First-principles data

When the second transition state in the aqueous cleavage of the Si-O bond of Si(OH)3-OTi(OH)3 (a cluster model of a silicate of Ti) by H3PO4 (3 further explicit waters, etchant at 1 mol/L, associative path; at this point: Si-O breaks) is calculated with B3LYP-D4/C-PCM, the Si–O_LG distance (LG: leaving group) is 2.052 Å and the magnitude of the imaginary vibrational frequency is 60 cm^-1.

When the reaction intermediate for Si–O bond cleavage by F⁻ in SiF<sub>3</sub>-OSiH<sub>3</sub> (SiO<sub>2</sub> cluster model) in aqueous solution (no further explicit waters, etchant at 1 mol/L, associative path; at this point: adduct) is calculated with B3LYP-D4/C-PCM, the Si–O_LG distance (LG: leaving group) is 1.653 Å.

When the first intermediate of hydrolysis of the Si-O bond of the SiO<sub>2</sub> cluster model Si(OSiH<sub>3</sub>)F<sub>2</sub>-OSiH<sub>3</sub> in water (1 further explicit water, in pure water, associative path; at this point: adduct) is calculated with B3LYP-D4/C-PCM, the Si–O_LG distance (LG: leaving group) is 1.637 Å.

We ran B3LYP-D4/C-PCM on the first transition state in the aqueous cleavage of the Si-O bond of Si(OSiH3)(OH)F-OSiH3 (a cluster model of SiO2) by H2PO4⁻ (3 further explicit waters, etchant at 1 mol/L, associative path; at this point: Si-O forms) and found that its Si–O_LG distance (LG: leaving group) is 1.629 Å, its magnitude of the imaginary vibrational frequency is 110 cm^-1, its length of the partially formed Si-O bond is 2.291 Å and its angle between the forming bond and the leaving-group bond is 81 degrees.